Ge dangling bond (backed by three O) with Sb in place of the Ge near the interface of GeO2 on Ge(001), within non-crystalline GeO2, 3.6 Å from interface no. 2 / r2SCAN (remark: one site in one model; shallow levels aren't counted) / stable charge across the gap of Ge: 0.00 e